r2SCAN+rVV10 run on amorphous SiO₂ with 4.1 OH/nm², band of the skeletal bend at N bonded to two C and Hf (mixed with the skeletal bend at Hf bonded to two N and two O; 2 modes per cell) at the reacting site after the step O-H* + O-Hf(NEtMe)3* → (O)2Hf(NEtMe)2* + HNEtMe (earlier: Hf(NEtMe)4 binds at O-H and loses NEtMe as HNEtMe), 1.5 nm² cell (remark: not checked against measurements; one small patch, and a learned potential made the glass; the product may have lower forms) finished: infrared intensity (per cell, field normal to the surface) = 8.6 km/mol
r2SCAN+rVV10 run on H-saturated Si(100)-2×1 (two H per dimer, one on each Si), band of the bend of CH bonded to two C and Ru (mixed with the C-C stretch of CH bonded to two C and Ru; skeletal bend at CH bonded to two C and Ru; the highest in wavenumber of 6 such; 2 modes per cell) at the reacting site after the step Si-H* + RuCp2 → Si-Ru(C5H5)* + CpH, 1.2 nm² cell (remark: not checked against measurements; this method's intensities are noisy on Si and Ge, and weak ones by twofold or more; the product may have lower forms) finished: infrared intensity (per cell, field normal to the surface) = 0.2 km/mol
DFT (PBEsol) run on β-Si₃N₄(0001) with 6.0 NH₂/nm² and 6.0 NH/nm², band of the symmetric N-H stretch of hydrogen-bonded NH2 bonded to Si (one mode per cell) at the reacting site after the step N-H* + MoCl5 → N-MoCl4* + HCl, 1.5 nm² cell (remark: not checked against measurements; the product may have lower forms) finished: infrared intensity (per cell, field normal to the surface) = 3.5 km/mol
DFT (PBEsol) run on HfO₂(-111) (monoclinic, hydroxylated, terminal OH 2.3/nm², bridging OH 2.3/nm²), band of the antisymmetric C-H stretch of CH3 bonded to N (the higher in wavenumber of 2 such; 2 modes per cell) at the reacting site after the step O-H* + SiMe2(NMe2)2 → O-SiMe2(NMe2)* + HNMe2, 1.3 nm² cell (remark: not checked against measurements; the product may have lower forms) finished: infrared intensity (per cell, field normal to the surface) = 0.3 km/mol
r2SCAN+rVV10 run on (OH + H)/Ge(100)-(2×1) with one pair on every dimer and all pairs oriented alike along the row, band of the Ge-O stretch of OH bonded to Ge (4 modes per cell), 1.3 nm² cell (remark: not checked against measurements; this method's intensities are noisy on Si and Ge, and weak ones by twofold or more) finished: infrared intensity (per cell, field normal to the surface) = 100 km/mol
r2SCAN+rVV10 run on hydroxylated α-Al₂O₃(0001) surface with 15.3 bridging OH groups per nm², band of the O-H stretch of weakly hydrogen-bonded OH bonded to two Al and Mo (one mode per cell) at the reacting site after the step O-H* + O-MoF5* → (O)2MoF4* + HF (earlier: MoF6 binds at O-H and loses F as HF), 1.4 nm² cell (remark: not checked against measurements; the product may have lower forms) finished: infrared intensity (per cell, field normal to the surface) = 1.5 km/mol
rev-vdW-DF2 run on clean AlAs(110), band of the umbrella of CH3 bonded to C (3 modes per cell) at the reacting site after the step AsH2C(CH3)3(g) → AsHC(CH3)3* + H* (at two bonded surface atoms (bare Al and bare As)), 1.4 nm² cell (remark: not checked against measurements; the product may have lower forms) finished: infrared intensity (per cell, field normal to the surface) = 4.0 km/mol
DFT (PBEsol) run on bare AlN(10-10), band of the antisymmetric C-H stretch of CH3 bonded to N (4 modes per cell) at the reacting site after the step SiMe3(NMe2) → SiMe3* + NMe2*, 0.9 nm² cell (remark: not checked against measurements; the product may have lower forms; rough, from few k-points) finished: infrared intensity (per cell, summed over both in-plane directions) = 350 km/mol
DFT (PBEsol) run on hydroxylated MgO(111), with 13.1 bridging OH per nm², band of the O-H stretch of weakly hydrogen-bonded OH bonded to Hf and three Mg (2 modes per cell) at the reacting site after the step O-H* + HfCl4 → O-HfCl3* + HCl, 0.9 nm² cell (remark: not checked against measurements; the product may have lower forms) finished: infrared intensity (per cell, field normal to the surface) = 14 km/mol
DFT (PBEsol) run on GaN(10-10) slab with a single H adsorbed on every top-layer N and a single OH on every top-layer Ga, band of the bend of NH bonded to three Ga (the higher in wavenumber of 2 such; 10 modes per cell), 1.0 nm² cell (remark: not checked against measurements) finished: infrared intensity (per cell, field normal to the surface) = 63 km/mol
r2SCAN+rVV10 run on hydroxyl-terminated beta-Ga₂O₃(010) with 5.8 terminal and 5.8 bridged OH per nm², band of the O-H stretch of hydrogen-bonded OH bonded to two Ga (the 2nd highest in wavenumber of 4 such; 2 modes per cell), 1.4 nm² cell (remark: not checked against measurements; noisy force constants) finished: infrared intensity (per cell, field normal to the surface) = 130 km/mol